Calculated properties

formula	space group	system	functional	result
BiAsS₄	I4₁/a	-	SevenNet-l3i5 (machine-learned potential)	stiffness matrix element C44 5.92 GPa
Cd₂AlIn₃O₈	R3̄m	+3.6% biaxial strain in the (0001) plane	HSE06@PBE	calculated band gap 2.15 eV
In2GaAs3	I-4m2	+1.5% biaxial strain in the (001) plane	DFT-PBEsol	perpendicular strain ε_⊥ along the (001) normal -1.638 %
Mn₂CoAgSb₂	R3m	-	PET-OMat-S (machine-learned potential)	stiffness matrix element C44 36.14 GPa